Calculations on MgNiO₂ [R3̄m] (biaxially strained by -1.2% in the (0001) plane) with DFT-PBEsol (remark: doubtful) yield a hole mass (harmonic mean over directions) of 5.001 m_e.

With DFT-r2SCAN, we obtain for an ultrathin sheet of GaTe (in-plane uniaxial ε = +1.5%, ⊥ shortest lattice translation) a hole mass (harmonic mean over directions) of 1.594 m_e, an energy relative to the unstrained cell of 1.433 meV/atom and a uniaxial stress, positive in tension of 0.936 N/m.

With DFT-PBEsol, we obtain for AlInGa₂O₆ [P3̄m1] (remark: doubtful) a hole mass (harmonic mean over directions) of 1.710 m_e.

With DFT-PBE, we obtain for BiSbO₄ [I4₁/a] (at 5 GPa) (remark: doubtful) a hole mass (harmonic mean over directions) of 1.554 m_e.

With PW91, we obtain for wurtzite SnC [P63mc] (+0.75% biaxial strain in the (0001) plane) a hole mass (harmonic mean over directions) of 0.211 m_e.

With DFT-PBEsol, we obtain for Pb₂SnCd₂Se₅ [R3m] (remark: doubtful: the gap is so narrow that the bands may be inverted) a hole mass (harmonic mean over directions) of 0.343 m_e.

With DFT-PBE, we obtain for Sr₂GaTaO₆ [I4/m] (biaxially strained by -1% in the (001) plane) (remark: doubtful) a hole mass (harmonic mean over directions) of 1.604 m_e.

Calculations on cubic perovskite CaTiO₃ with DFT-PBE (remark: doubtful) yield a hole mass (harmonic mean over directions) of 1.160 m_e.

Calculations on AgNbS₃ [R3c] (+3.6% axial strain along [11̄00] at fixed cross-section) with DFT-PBEsol (remark: doubtful: the gap is so narrow that the bands may be inverted) yield a hole mass (harmonic mean over directions) of 0.804 m_e.

Calculations on MgCdZn₂Te₄ [Pm] (biaxially strained by -1.5% in the (001) plane) with DFT-PBE yield a hole mass (harmonic mean over directions) of 0.231 m_e, an energy relative to the unstrained cell of 3.375 meV/atom and a mean in-plane stress, positive in tension of -1.053 GPa.

With r²SCAN+rVV10, we obtain for Al₃InGaN₅ [R3m] (remark: doubtful) a hole mass (harmonic mean over directions) of 1.312 m_e.

With DFT-PBEsol, we obtain for Ga₈P₇As [Cm] a hole mass (harmonic mean over directions) of 0.204 m_e.

Calculations on YGa₃InN₅ [Imm2] with DFT-PBE yield a hole mass (harmonic mean over directions) of 0.542 m_e.

Calculations on ZrGeO₄ [Pmn2₁] with DFT-PBE yield a hole mass (harmonic mean over directions) of 1.866 m_e.

With DFT-PBE, we obtain for Li₆PAs [P6̄m2] (+4.5% biaxial strain in (101̄0), no Poisson relaxation) a hole mass (harmonic mean over directions) of 0.444 m_e, an energy relative to the unstrained cell of 17.10 meV/atom and a mean in-plane stress, positive in tension of 3.553 GPa.

With DFT-r2SCAN, we obtain for BaSrHfGeO₆ [F4̄3m] (remark: doubtful) a hole mass (harmonic mean over directions) of 1.176 m_e.

Calculations on Cu2InGaO4 [P2/m] with DFT (LDA) (remark: doubtful) yield a hole mass (harmonic mean over directions) of 1.057 m_e.

With DFT-PBEsol, we obtain for SrAl₂TiO₆ [R32] (at 1.5 GPa) a hole mass (harmonic mean over directions) of 1.331 m_e.

With DFT-PBEsol, we obtain for Cu2InScO4 [P-31m] (+3% uniaxial strain along [0001]) a hole mass (harmonic mean over directions) of 2.834 m_e.

With revPBE+U+D4, we obtain for Mg₃ZnO₄ [Pm3̄m] (remark: doubtful) a hole mass (harmonic mean over directions) of 0.998 m_e.

Calculations on WMo₃O₁₂ [Pm] (-1.2% uniaxial deformation along [100]) with rev-vdW-DF2 yield a hole mass (harmonic mean over directions) of 1.732 m_e, an energy relative to the unstrained cell of 1.164 meV/atom and a uniaxial stress, positive in tension of -2.328 GPa.

Calculations on NaCuRe₂O₈ [I4̄] with DFT-PBEsol (remark: doubtful) yield a hole mass (harmonic mean over directions) of 5.491 m_e.

With r²SCAN+D3(BJ), we obtain for H2TeO4 [P212121] (-2.25% biaxial strain in the (001) plane) (remark: doubtful) a hole mass (harmonic mean over directions) of 5.465 m_e.

With DFT-PBEsol, we obtain for Ba₂SrTi₃O₉ [Cmmm] (remark: doubtful) a hole mass (harmonic mean over directions) of 1.137 m_e.